DFT results

When CuZn2Al (Pmmn) is calculated with r²SCAN, the formation energy is -0.1 eV/atom. We ran r2SCAN+U on TbYCr2O8 (F222) and found that its formation energy is -2.8 eV/atom. We ran r2SCAN+U+rVV10 on C5H12MnN2O9 (P-1) and found that its formation energy is -0.9 eV/atom. When Fr₂MnSe₂ (Ibam) is calculated with r2SCAN+rVV10, the formation energy is -1.3 eV/atom. We ran r2SCAN+U on BaMn3(CO3)4 (R32) and found that its formation energy is -2.0 eV/atom. When HfTiRhIr (F4̄3m) is calculated with r²SCAN, the formation energy is -0.9 eV/atom. We ran r2SCAN+U+rVV10 on Ca5MnBr12 (C2/m) and found that its formation energy is -2.1 eV/atom. When SnWO₄ (Cmmm) is calculated with r²SCAN, the formation energy is -1.8 eV/atom. When SnWO4 (phase not stated) is measured, the formation enthalpy is -1163 kJ/mol, or -2.009 eV/atom (298 K).